Calculated properties

r2SCAN predicts that triclinic ordered In$_{0.5}$Ga$_{1.5}$Se$_{3}$ (P1) has a static dielectric constant κ of 10.8. r²SCAN+rVV10 predicts that orthorhombic ScCoSi$_{2}$ (Cmcm) has a maximum plasma frequency over all directions of 5.69 eV and a largest minus smallest principal plasma frequency of 2.86 eV. r²SCAN+D4 predicts that hexagonal W$_{2}$MoSe$_{6}$ (P$\bar{6}$2m) has a volume per atom of 22.8 Å³ per atom. PBEsol gives orthorhombic KBiTi$_{2}$O$_{6}$ (Pmc2$_{1}$) a magnetic moment of 0.00 Bohr magnetons per atom. linear response in PBEsol predicts that tetragonal Ti$_{2}$TaAu (P4/mmm) has a dimensionless e-ph coupling constant of 0.56. r2SCAN gives CaSnAs (P4/nmm) a room-temperature resistivity of 32.5 μΩ cm. HSE06 predicts that monoclinic SiOSe (P2$_{1}$/c) has a computed E$_{g}$ of 4.37 eV. HSE06 gives Rb2W2O7 (P21/c) a computed lowest direct bandgap of 4.50 eV. r2SCAN gives rhombohedral SrGaSbO (R3m) a computed E$_{P}$ at the smallest direct gap of 13.79 eV and a computed absorption onset offset E$_{onset}$ − E$_{g}$ of 0.10 eV. r2SCAN gives cubic LiTl$_{2}$YCl$_{6}$ (Fm$\bar{3}$m) a high-frequency relative permittivity of 3.43, a lowest zone-center optical phonon frequency of -54 cm-1 and a highest Γ-point phonon frequency including LO–TO splitting of 314 cm-1. HSE06 gives monoclinic BiThO$_{3}$(IO$_{3}$) (P2$_{1}$/c) a computed E$_{g}$ of 3.65 eV. r2SCAN predicts that tetragonal TlCuMnSe$_{2}$ (I$\bar{4}$m2) has an electron effective mass m* of 0.39 mₑ.